In3Pd2PtY3 in P31m, neutral interstitial hydrogen (H(i)), 27-atom simulation cell; r²SCAN; density of states N(E) averaged over approximately EF ± 0.4 eV 0.568 states/eV per atom